DFT-r2SCAN gives Ga<sub>3</sub>AlP<sub>4</sub> (gallium aluminum phosphide) (I-42m, no. 121) a ΔH<sub>f</sub> of -0.6 eV/atom. DFT-r2SCAN predicts that Zn<sub>2</sub>GeSiP<sub>4</sub> (I-4, no. 82) has a ΔH<sub>f</sub> of -0.3 eV/atom. DFT-r2SCAN predicts that Ta3B2 (P4/mbm) has a ΔH<sub>f</sub> of -0.7 eV/atom. r2SCAN+rVV10 predicts that NaKSO<sub>4</sub> (P3m1, no. 156) has a ΔH<sub>f</sub> of -2.0 eV/atom. DFT-r2SCAN predicts that orthorhombic CoMnSi has a ΔH<sub>f</sub> of -0.5 eV/atom. DFT-r2SCAN gives Ti<sub>6</sub>CN (P-31c, no. 163) a ΔH<sub>f</sub> of -0.8 eV/atom. r2SCAN+rVV10 predicts that BaP<sub>2</sub> (barium phosphide) (P2<sub>1</sub>/c, no. 14) has a ΔH<sub>f</sub> of -1.0 eV/atom. r2SCAN+rVV10 predicts that SnTl<sub>2</sub>As<sub>2</sub>Se<sub>6</sub> (P-3, no. 147) has a ΔH<sub>f</sub> of -0.3 eV/atom.